First-principles data

Formula; Space group; System; Theory; Remark; Result
Pt2Co4AlGa5; I4/mmm; -; WC; -; density of states N(E) averaged over approximately E_F ± 0.4 eV 0.412 states/eV per atom
Sn4Te3S2Se3; Cm; -; DFT-LDA; -; density of states N(E) averaged over approximately E_F ± 0.4 eV 0.319 states/eV per atom
NaAg2PoF; P4/mmm; -; GGA-PBEsol; -; density of states N(E) averaged over approximately E_F ± 0.4 eV 0.143 states/eV per atom
Ti2W2Ge3Si5; #99; -; HSEsol; -; density of states N(E) averaged over approximately E_F ± 0.4 eV 0.263 states/eV per atom
monoclinic wolframite-type WCuO4; -; -; GGA-PBEsol; "not the ground state; doubtful"; "density of states N(E) averaged over approximately E_F ± 0.4 eV 0.328 states/eV per atom; electron spin polarization in an energy window around E_F -45.55 %"
La10MgCd; I4/mmm; -; DFT-LDA; -; density of states N(E) averaged over approximately E_F ± 0.4 eV 1.341 states/eV per atom
InTi; #51; -; TM; -; density of states N(E) averaged over approximately E_F ± 0.4 eV 1.066 states/eV per atom
Bi3Sr2; #12; -; rev-vdW-DF2; -; density of states N(E) averaged over approximately E_F ± 0.4 eV 0.410 states/eV per atom
GaAl3Pt4Ge4; #215; -; AM05; doubtful; density of states N(E) averaged over approximately E_F ± 0.4 eV 0.357 states/eV per atom
Nb3Ta4; #191; -; r²SCAN; -; "density of states N(E) averaged over approximately E_F ± 0.4 eV 0.910 states/eV per atom; highest Γ-point phonon frequency of the simulation cell 323.7 1/cm"
Pt10TaHf; #12; -2% isotropic strain within the (001) plane; HSE; -; "density of states N(E) averaged over approximately E_F ± 0.4 eV 0.542 states/eV per atom; mean biaxial stress (tension positive) -5.801 GPa"
AlVTi2C2; #186; -; HSE; -; density of states N(E) averaged over approximately E_F ± 0.4 eV 0.292 states/eV per atom